Calculated properties

At the BEEF-vdW level, a sheet of ZnBi2F12 shows an ionization energy of 10.91 eV.
At the HISS level, a GaIn3PAs3(11-20) slab (space group P3m1, #156) (8.4 Å film) shows an ionization energy of 5.82 eV.